ordered In0.25Al0.75P (P-43m), Pd interstitial, ordered alloy / DFT (r2SCAN) (remark: the spin is unsure; a lower state may be missing) / unpaired electrons (charge +1) 1 / unpaired electrons (charge 0) 0.0 / local moment on the Pd atom (charge +1, in its PAW sphere) 0.22 μB